Simulation summary

## Bi$_{4}$Sb$_{2}$STe$_{8}$ (space group C2/m, no. 12)
rVV10 results
volume: 34.4 Å³/atom

## rutile TiO$_{2}$ (space group P4$_{2}$/mnm, no. 136), biaxial ε$_{∥}$ = +0.5%, (001) plane
AM05 results
energy relative to the unstrained cell: 0.435 meV/atom
mean in-plane stress, positive in tension: 1.750 GPa

## CrCdTe$_{2}$ (space group R3m, no. 160)
PBE results
formation energy: -0.13 eV/atom

## SnSiO4 (space group Pc)
r2SCAN results
shortest distance from O to its first shell of neighbours: 1.623 Å
longest distance from O to its first shell of neighbours: 1.629 Å

## Ni$_{2}$PtCuAl$_{2}$ (space group P-4m2, no. 115), at 20 GPa
PBE results
density of states within about 0.2 eV of the Fermi level: 0.561 states/eV per atom

## ScVMnOs (space group F-43m)
PBE+rVV10L results
remark: doubtful
density of states within about 0.2 eV of the Fermi level: 0.684 states/eV per atom
mean Fermi velocity: 3.642 10⁵ m/s
spin polarisation near the Fermi level: -60.61 %
largest spin moment on one atom: 1.405 μB

## Ba2RuNbO6 (space group P4/mmm)
LAK results
net magnetic moment: 0.11 μB/atom

## SeMoO$_{6}$ (space group P4/mmm, no. 123), using the WMoO$_{6}$ cell parameters
PBE results
mean distance to the nearest neighbour: 1.909 Å
mean distance from the Se site to its 6 nearest neighbours: 1.911 Å